Q: What does B2GP-PLYP-D3(BJ)//ωB97X-D3(BJ) give for the gas-phase dissociative electron attachment e⁻ + ZnMe(dmae) → Zn(dmae)⁻ (rearranged) + CH3 (dmae: 2-dimethylaminoethoxo) (remark: not checked against measurements)?
A: The thermodynamic threshold (T = 0 K) is 1.95 eV.